DFT results

## Lu8O11 (P212121), no spin
r2SCAN results
V/N: 14.7 Å3/atom

## Li₂V₃O₅ (P4₂/m, No. 84)
r²SCAN+U results
formation energy per atom: -2.37 eV/atom

## Ba₂SrPb₂Sn₄ (P-3m1, No. 164)
r²SCAN+rVV10 results
bulk modulus K: 38 GPa

## ZrSnGe (Cmcm, No. 63)
r2SCAN results
mass density: 7.20 g cm⁻³
formation energy with respect to competing phases: 108 meV per atom
energy of cohesion: 4.75 eV/atom
density of states at the Fermi level: 0.42 per eV per atom

## LaHfO (Pbcm)
r2SCAN results
net magnetization: 0.00 μB/atom

## CsMo₂Br₇ (I4₁/amd, No. 141)
r²SCAN+U+rVV10 results
V/N: 30.5 Å3/atom

## FeNi3Al2 (P-3m1)
r2SCAN results
V/N: 11.6 Å3/atom

## SrCoSb₂S₅ (C2/c, No. 15)
r2SCAN results
V/N: 23.0 Å3/atom

## FeMoCl₆(10-10) surface (P-62m, No. 189)
r²SCAN+U+rVV10 results
ionisation energy: 7.63 eV

## ordered Ba₀.₅Sr₁.₅Si (Pmn2₁, No. 31)
r²SCAN+rVV10 results
net magnetization: 0.00 μB/atom

## ScSn₃Bi₅ (P3m1, No. 156)
r²SCAN+rVV10 results
formation energy per atom: -0.07 eV/atom

## Ba₅Fe₈Ru₂As₁₀ (I4/m, No. 87)
r2SCAN results
G: 30 GPa
Young's modulus: 77 GPa